## anatase (titanium dioxide), iron dopant on a titanium site, global-minimum configuration found for each charge state
r2SCAN results
remark: the supercell may bias an open shell's anisotropy; not checked against measurements
lowest principal value of the elastic dipole tensor for q = -1, EF = E_VBM (positive = expansive): 0.6 eV
middle eigenvalue of the elastic dipole tensor, charge state -1, EF at the valence band maximum (positive for lattice expansion): 3.1 eV
largest eigenvalue of the defect force-dipole tensor at charge -1, with the Fermi level at the valence band edge (positive when the defect expands the lattice): 3.1 eV

## c-silicon, silver at a substitutional site, global-minimum configuration found for each charge state
DD-r²SCAN results
remark: the spin is unsure
lowest principal value of the elastic dipole tensor for q = +1, EF = E_VBM (positive = expansive): -2.4 eV
middle eigenvalue of the elastic dipole tensor, charge state +1, EF at the valence band maximum (positive for lattice expansion): 6.0 eV
largest eigenvalue of the defect force-dipole tensor at charge +1, with the Fermi level at the valence band edge (positive when the defect expands the lattice): 6.0 eV

## zinc-blende silicon carbide, iron dopant on a silicon site, global-minimum configuration found for each charge state
r2SCAN results
remark: not checked against measurements
algebraically smallest eigenvalue of Pij, the elastic dipole tensor, in the 0 charge state (positive if the crystal expands): -1.1 eV
second-largest principal component of the elastic dipole tensor for charge state 0 (positive if the defect expands the lattice): 6.2 eV
largest principal value of the elastic dipole tensor in charge state 0 (positive for lattice expansion): 6.2 eV

## monoclinic hafnia, arsenic at an interstitial site, lowest-energy structure on the migration pathway
PBEsol results
remark: not checked against measurements
lowest principal value of the elastic dipole tensor for q = -1, EF = E_VBM (positive = expansive): 9.7 eV
middle eigenvalue of the elastic dipole tensor, charge state -1, EF at the valence band maximum (positive for lattice expansion): 17.1 eV
largest eigenvalue of the defect force-dipole tensor at charge -1, with the Fermi level at the valence band edge (positive when the defect expands the lattice): 26.9 eV

## IGZO (InGaZnO₄) [#10], nitrogen at an interstitial site, cation-ordered cell, lowest-energy image of the migration path
r2SCAN results
remark: a rival form or path lies close; not checked against measurements
lowest principal value of the elastic dipole tensor for q = +3, EF = E_VBM (positive = expansive): 11.8 eV
middle eigenvalue of the elastic dipole tensor, charge state +3, EF at the valence band maximum (positive for lattice expansion): 25.2 eV
largest eigenvalue of the defect force-dipole tensor at charge +3, with the Fermi level at the valence band edge (positive when the defect expands the lattice): 37.1 eV

## alpha-aluminum oxide [#167], chlorine–vacancy defect pair (Cl_O–v_O), global-minimum configuration found for each charge state
HSE06 results
remark: the pair may not be bound; the supercell may bias an open shell's anisotropy; not checked against measurements
lowest principal value of the elastic dipole tensor for q = +2, EF = E_VBM (positive = expansive): 10.6 eV
middle eigenvalue of the elastic dipole tensor, charge state +2, EF at the valence band maximum (positive for lattice expansion): 19.9 eV
largest eigenvalue of the defect force-dipole tensor at charge +2, with the Fermi level at the valence band edge (positive when the defect expands the lattice): 33.4 eV

## β-silicon nitride, titanium at an interstitial site, lowest-energy structure on the migration pathway
HSE06 results
remark: the supercell may bias an open shell's anisotropy; not checked against measurements
lowest principal value of the elastic dipole tensor for q = +2, EF = E_VBM (positive = expansive): 1.3 eV
middle eigenvalue of the elastic dipole tensor, charge state +2, EF at the valence band maximum (positive for lattice expansion): 5.8 eV
largest eigenvalue of the defect force-dipole tensor at charge +2, with the Fermi level at the valence band edge (positive when the defect expands the lattice): 5.8 eV

## monoclinic gallium(III) oxide, potassium dopant on a gallium site, global-minimum configuration found for each charge state
r2SCAN results
remark: not checked against measurements
lowest principal value of the elastic dipole tensor for q = -2, EF = E_VBM (positive = expansive): 17.4 eV
middle eigenvalue of the elastic dipole tensor, charge state -2, EF at the valence band maximum (positive for lattice expansion): 20.3 eV
largest eigenvalue of the defect force-dipole tensor at charge -2, with the Fermi level at the valence band edge (positive when the defect expands the lattice): 24.6 eV

## sphalerite (zinc sulphide), sulfur divacancy (v_S–v_S), global-minimum configuration found for each charge state
r2SCAN results
remark: not checked against measurements
lowest principal value of the elastic dipole tensor for q = +2, EF = E_VBM (positive = expansive): -2.6 eV
middle eigenvalue of the elastic dipole tensor, charge state +2, EF at the valence band maximum (positive for lattice expansion): 3.0 eV
largest eigenvalue of the defect force-dipole tensor at charge +2, with the Fermi level at the valence band edge (positive when the defect expands the lattice): 5.5 eV

## cubic indium(III) oxide, nickel dopant on an indium site, global-minimum configuration found for each charge state
r2SCAN results
remark: not checked against measurements
lowest principal value of the elastic dipole tensor for q = +1, EF = E_VBM (positive = expansive): -13.9 eV
middle eigenvalue of the elastic dipole tensor, charge state +1, EF at the valence band maximum (positive for lattice expansion): -13.9 eV
largest eigenvalue of the defect force-dipole tensor at charge +1, with the Fermi level at the valence band edge (positive when the defect expands the lattice): -10.6 eV

## hexagonal gallium nitride, calcium dopant on a gallium site, global-minimum configuration found for each charge state
HSE06 results
remark: not checked against measurements
algebraically smallest eigenvalue of Pij, the elastic dipole tensor, in the 0 charge state (positive if the crystal expands): 12.2 eV
second-largest principal component of the elastic dipole tensor for charge state 0 (positive if the defect expands the lattice): 14.9 eV
largest principal value of the elastic dipole tensor in charge state 0 (positive for lattice expansion): 15.2 eV

## wurtzite aluminum nitride [#186], yttrium–vacancy defect pair (Y_Al–v_Al), global-minimum configuration found for each charge state
HSE06 results
remark: not checked against measurements
lowest principal value of the elastic dipole tensor for q = -2, EF = E_VBM (positive = expansive): -3.0 eV
middle eigenvalue of the elastic dipole tensor, charge state -2, EF at the valence band maximum (positive for lattice expansion): 30.3 eV
largest eigenvalue of the defect force-dipole tensor at charge -2, with the Fermi level at the valence band edge (positive when the defect expands the lattice): 31.3 eV

## baddeleyite (zirconium dioxide), rhodium dopant on a zirconium site, global-minimum configuration found for each charge state
HSE06 results
remark: not checked against measurements
lowest principal value of the elastic dipole tensor for q = -3, EF = E_VBM (positive = expansive): -3.8 eV
middle eigenvalue of the elastic dipole tensor, charge state -3, EF at the valence band maximum (positive for lattice expansion): 11.9 eV
largest eigenvalue of the defect force-dipole tensor at charge -3, with the Fermi level at the valence band edge (positive when the defect expands the lattice): 17.1 eV

## low quartz (silica), platinum at an interstitial site, lowest-energy structure on the migration pathway
PBEsol results
remark: a rival form or path lies close; not checked against measurements
algebraically smallest eigenvalue of Pij, the elastic dipole tensor, in the 0 charge state (positive if the crystal expands): 0.8 eV
second-largest principal component of the elastic dipole tensor for charge state 0 (positive if the defect expands the lattice): 1.9 eV
largest principal value of the elastic dipole tensor in charge state 0 (positive for lattice expansion): 9.8 eV